First-principles data

## MnMoTeO6 (space group P21212)
r2SCAN+U+rVV10 results
bulk elastic modulus: 67 GPa

## La6Nd4Ir23 (space group C2/m)
r2SCAN results
bulk elastic modulus: 192 GPa